Simulation summary

| Compound | Theory | Remark | Result |
|---|---|---|---|
| amorphous ZrO2 with a Hf3Zr overlayer | r2SCAN meta-GGA | a learned potential made the glass; this method failed a lab check: effective work function on HfO₂ | metal gate effective work function 3.70 eV |
| cubic ScAs(100) deposited on tetragonal WO3(001) | r2SCAN+rVV10 | this method failed a lab check: work of separation | work per unit area to separate the interface into two free surfaces 0.940 J m⁻² |